Within r²SCAN, the (10-10) facet of ScAlN2 (space group R-3m) (5.3 Å film) is found to have an ionization energy of 4.62 eV.
Within r²SCAN, a neutral S vacancy (site 2 of 4) in Hf3ZrS8 (space group P-3m1) (36-atom cell, from the pure elements) (remark: doubtful: it includes the strain energy of another functional's geometry) is found to have a defect formation energy of 4.30 eV.